transition state of the gas-phase ligand exchange Sb(N(CH3)2)3 + BH3 → SbH(N(CH3)2)2 + BH2N(CH3)2, singlet path
functional: ωB97X-D3(BJ)
r(Sb–N) for the bond being broken: 2.61 Å
Mayer bond index of the breaking Sb···N bond: 0.18
r(B–H) for the bond being broken: 1.43 Å
Mayer bond index of the breaking B···H bond: 0.41
incipient Sb–H bond distance: 1.82 Å
forming-bond Sb-H Mayer BO: 0.52

product complex of the gas-phase protonolysis Sb(N(CH3)2)3 + HCOOH → Sb(N(CH3)2)2(HCOO) + HN(CH3)2, singlet
functional: ωB97X-D3(BJ)
Sb-N bond length (bond that breaks during the reaction): 2.69 Å
Sb-N Mayer bond order (bond broken by the reaction): 0.16
H-O bond length (bond that breaks during the reaction): 2.73 Å
H-O Mayer bond order (bond broken by the reaction): 0.00
separation of the antimony and oxygen atoms between which the reaction forms a bond: 2.09 Å
Mayer bond order (MBO) of the Sb–O bond created during the reaction: 0.72